DFT results

aminated monoclinic HfO2(001), with 3.8 bridging NH2 and 3.8 bridging OH per nm², surface Hf atom (bonded to 6 O, and to F of the adsorbate; 1.6 Å below the adsorbate-free surface's top heavy atom) beside reacted HF (split into F (on Hf) and H (on N)), coverage 0.95 per nm²
functional: r2SCAN ΔSCF on r2SCAN+rVV10 geometries
remark: its lab check passed, but had no case like this; the surface is metastable, as it has a lower form; other products may be lower; less sure for a transition metal in a compound
ΔBE(Hf 4f7/2) vs. the substrate peak: 0.24 eV
Hf 4f7/2 BE shift from the substrate line (initial-state part only): 0.04 eV
Hf 4f7/2 final-state shift vs. the substrate line: 0.20 eV